Calculated properties

| Formula | Symmetry | System | Theory | VBM depth below vacuum [eV] |
|---|---|---|---|---|
| RbCs2I3 | Immm | (100) face, slab thickness = 8.0 Å | DFT (PBEsol) | 5.02 |
| Zn2MgO3 | P-3m1 | (10-10) face, slab thickness = 10.4 Å | HSE06 hybrid DFT | 5.98 |
| RbBr2Cl | Cm | (010) face, slab thickness = 12.8 Å | DFT (PBEsol) | 6.38 |
| YAuO | P4/nmm | (100) surface, 9.5 Å film | SG4 | 3.64 |
| MoNiO4 | Cmcm | (110) face, slab thickness = 14.1 Å | HISS | 6.89 |
| Cs2ScCoBr6 | P-3m1 | (10-10) surface, 19.7 Å film | DFT (PBEsol) | 3.30 |
| TaKO3 | R-3 | (11-20) face, slab thickness = 10.9 Å | r2SCAN meta-GGA | 6.79 |
| SrS | - | (001) film, about 15 Å thick | HSEsol | 5.25 |
| CaTi2WO8 | C2/m | (100) surface, 10.5 Å film | MGGAC | 7.27 |
| NbBiO4 | I41/a | (101) face, slab thickness = 9.6 Å | HSE12 | 6.94 |
| CsO2Cl | Cmcm | (100) surface, 6.5 Å film | HSE06 hybrid DFT | 5.68 |
| SnCs2Cl2At2 | I4/mmm | (100) face, slab thickness = 5.6 Å | r2SCAN meta-GGA | 5.17 |